Within LDA on r2SCAN+rVV10 geometries, a NiSi2/HfO2/NiSi2 capacitor (polar Pca2_1 (001) film, (110) electrodes, short-circuited) (8 cation planes thick, fluorite-type NiSi2 strained to fit the film, abrupt single-domain model, polarization counted from cubic fluorite, polarized from bottom to top, with one O moved from the film's outermost layer into the electrode at the bottom interface, one per 79 Å², neutral cell) (remark: the same calculation in r2SCAN+rVV10 missed its lab check) is found to have an energy change on moving that oxygen atom into the electrode of 2.52 eV.